Calculated properties

Ca3HfSi2O9 [P21/c, #14] by r2SCAN → splitting of the top two valence bands 0.00 eV
Ba2Cu2Cd2S5 [C2/m, #12] by r2SCAN → splitting of the top two valence bands 0.05 eV
LaAlO3 [Imma] by r2SCAN → splitting of the top two valence bands 0.01 eV
NaLi3ZnTeO6 [C2, #5] by r2SCAN → splitting of the top two valence bands 0.01 eV
Cs3Rb2H5 [C2/m, #12] by r2SCAN+rVV10 → splitting of the top two valence bands 0.16 eV
BaBe(PO4)F [Cc] by r2SCAN → splitting of the top two valence bands 0.00 eV
Tb4OsBr4 [C2/c, #15] by r2SCAN+rVV10 → splitting of the top two valence bands 0.00 eV
durangite (NaAl(AsO4)F) by r2SCAN → splitting of the top two valence bands 0.22 eV
Rb2KAu3Bi2 [R-3m, #166] by r2SCAN+rVV10 → splitting of the top two valence bands 0.13 eV
Cs2AgBiCl6 double perovskite [Fm-3m, #225] by r2SCAN+rVV10 → splitting of the top two valence bands 0.66 eV
Ba2InNbO6 [Fm-3m] by r2SCAN → splitting of the top two valence bands 0.00 eV
RbSrNbO4 [P21/m, #11] by r2SCAN → splitting of the top two valence bands 0.11 eV
Li3RaAs2 [C2/m, #12] by r2SCAN → splitting of the top two valence bands 0.19 eV
K3TlAc2O6 [C2/m, #12] by r2SCAN → splitting of the top two valence bands 0.00 eV
Ba3CaP2Br2 [Cm, #8] by r2SCAN+rVV10 → splitting of the top two valence bands 0.03 eV
Tl2PbCeSe4 [P2/m, #10] by r2SCAN+rVV10 → splitting of the top two valence bands 0.74 eV
C-type AlP3O9 [Cc] by r2SCAN → splitting of the top two valence bands 0.00 eV
Na2Bi(AsO4)(CO3) [P21/m, #11] by r2SCAN → splitting of the top two valence bands 0.00 eV
RbTbZnTe3 [Cmcm, #63] by r2SCAN+rVV10 → splitting of the top two valence bands 0.10 eV
CaGeSe2 [Pm, #6] by r2SCAN+rVV10 → splitting of the top two valence bands 1.92 eV
TlPmGeS4 [P21/m, #11] by r2SCAN+rVV10 → splitting of the top two valence bands 0.00 eV
CaAg6F8 [R-3] by r2SCAN → splitting of the top two valence bands 0.00 eV
C18H8N2 [P21/c, #14] by r2SCAN+rVV10 → splitting of the top two valence bands 0.00 eV
TlBa2LaF8 [I-4m2, #119] by r2SCAN → splitting of the top two valence bands 1.78 eV
Be2TeSe [P-4m2, #115] by r2SCAN → splitting of the top two valence bands 0.00 eV
Ag2PbSeS [I4cm, #108] by r2SCAN+rVV10 → splitting of the top two valence bands 0.00 eV
NaGaSn2F8 [P-1] by r2SCAN → splitting of the top two valence bands 1.22 eV
RbCd(CO3)F [P-6m2, #187] by r2SCAN → splitting of the top two valence bands 1.17 eV
ilmenite KSbO3 by r2SCAN → splitting of the top two valence bands 0.00 eV
NaGe3AsP2 [Pmc21, #26] by r2SCAN → splitting of the top two valence bands 0.00 eV
C4H7NO6 [P21/c, #14] by r2SCAN+rVV10 → splitting of the top two valence bands 0.00 eV
LaAc4N5 [I4, #79] by r2SCAN → splitting of the top two valence bands 0.43 eV